According to r2SCAN+U, Cu1 Li1 O2 in #12 has a strongest Raman line above 50 cm⁻¹ of 620 cm⁻¹, a scattering efficiency of the strongest Raman line above 50 cm⁻¹ of 11534.9 10⁻⁹ per cm and steradian, a scattering efficiency of all the Raman lines above 50 cm⁻¹, longitudinal ones aside of 14056.7 10⁻⁹ per cm and steradian, a share of the strongest Raman line in the spectrum's area of 82 % and a highest vibration at Γ, without the longitudinal shift of 668 cm⁻¹.
At the r2SCAN meta-GGA level, GeSiO4 in Cmmm shows a strongest Raman line above 50 cm⁻¹ of 906 cm⁻¹, a scattering efficiency of the strongest Raman line above 50 cm⁻¹ of 42.3 10⁻⁹ per cm and steradian, a scattering efficiency of all the Raman lines above 50 cm⁻¹, longitudinal ones aside of 70.7 10⁻⁹ per cm and steradian, a share of the strongest Raman line in the spectrum's area of 60 % and a highest vibration at Γ, without the longitudinal shift of 906 cm⁻¹.